{"formula": "tetragonal Sc₅SiTe₄", "sg": "I4/m", "xc": "r2SCAN+rVV10", "formation energy [eV/atom]": -1.25}
{"formula": "orthorhombic Ag₄Au₅Ga₂", "sg": "Pbam", "xc": "r²SCAN", "formation energy [eV/atom]": -0.10}
{"formula": "monoclinic Ba₄In₂O₇", "sg": "P2₁/c", "xc": "r²SCAN", "formation energy [eV/atom]": -2.44}
{"formula": "ScAlCO", "sg": "P63mc", "xc": "r²SCAN", "formation energy [eV/atom]": -1.94}